Computed values

At the LAK level, Ta₇NbC₄ (tantalum niobium carbide) in Pm, monoclinic (remark: doubtful: it includes the strain energy of another functional's geometry) shows a mixing energy relative to Nb₂C and Ta₂C in the Pnma structure of 4.377 meV/atom.